| compound | space group | case | functional | remark | theoretical band gap [eV] | measured |
|---|---|---|---|---|---|---|
| La2PdZnAs2O2 | P-4m2 | -0.8% uniaxial strain along [100] | HSEsol+SOC | - | 0.00 | - |
| SrGaP | P4/nmm | - | DFT (LDA) | - | 0.00 | - |
| intermetallic BaAu2Al3 | P6/mmm | - | SCAN | - | 0.00 | - |
| intermetallic Ag2CuAl3 | Pm | - | BEEF-vdW | - | 0.00 | - |
| AgBS2 | I-42d | - | r²SCAN+D4 | - | 2.31 | - |
| magnesium zinc oxide Mg2ZnO3 | Cc | +2.4% biaxial strain in the (001) plane | DFT-r2SCAN | - | 2.81 | - |
| intermetallic CoCu5 | Cmmm | - | vdW-DF-cx | - | 0.00 | - |
| Sr3GeO | Imma | - | revPBE0 | - | 1.28 | - |
| intermetallic WCoCu | Imm2 | - | DFT-HSE06 | - | 0.00 | - |
| Sr4SnTe5 | I4/mmm | -1.5% uniaxial strain along [001] | evGW0@PBEsol | - | 1.28 | - |
| InTaO4 | Cmmm | - | DFT-HSE06 | - | 4.14 | - |
| RbMg4P3 | P4/mmm | - | HSE03 | - | 1.79 | - |
| CdIn4Sb4S | R3m | - | B1WC | - | 0.29 | - |
| Pd | Fm-3m | -1.5% biaxial strain in the (111) plane | DFT-HSE06 | - | 0.00 | unstrained Pd (Fm-3m): band gap 0 eV (a metal, no gap) |
| ordered Si0.75Ge0.25O2 | Cc | - | CAM-B3LYP+SOC | - | 10.12 | - |
| GeSi5C2 | Pmm2 | +3.6% uniaxial strain along [100], other dimensions held | HISS | doubtful | 0.50 | - |
| rock-salt YN | Fm-3m | +1% biaxial strain in the (001) plane | MVS | - | 0.65 | unstrained YN (Fm-3m): band gap 1.5 eV |
| Cs2PtSSe | Imm2 | - | DFT-HSE06 | - | 2.20 | - |
| KBiO2 | C2/c | +1% biaxial strain in the (010) plane | DFT (LDA) | - | 1.70 | - |
| FeNi2Ag | R-3m | - | DFT-HSE06 | - | 0.00 | - |
| Zr3BN | R32 | - | HSE12 | - | 0.00 | - |
| scandium indium gold oxide ScInAu2O6 | P2/m | - | DFT-PBEsol | - | 0.63 | - |
| half-Heusler LiAlSn | - | - | B3LYP | - | 1.15 | - |
| ordered Mg0.5Cd0.25Zn0.25Se | Cm | +1.6% biaxial strain in the (001) plane | DD-r²SCANH | - | 3.16 | - |
| Al4NP2As | Pmm2 | +1% uniaxial strain along [001], other dimensions held | DFT-PBEsol | - | 0.71 | - |
| intermetallic LaIr | R-3m | - | HSEsol | - | 0.00 | - |
| intermetallic CaZnGa2Al | I-4m2 | +1.5% biaxial strain in the (001) plane | DFT-HSE06 | - | 0.00 | - |
| ordered In0.25Ga0.25Al0.5N | Amm2 | - | DFT-r2SCAN | - | 2.13 | - |
| calcium indium aluminum telluride CaInAlTe4 | P4/nbm | - | DFT-r2SCAN | - | 0.88 | - |
| intermetallic HfMo | Cmme | - | DFT (LDA) | - | 0.00 | - |
| ordered Sr0.5Ca0.5YAu2Zn2 | C2/m | +1.2% biaxial strain in the (001) plane | HISS | - | 0.00 | - |
| potassium silver thorium sulfide K2Ag2ThS4 | C2/m | -1.6% uniaxial strain along [100] | B3PW91 | - | 2.88 | - |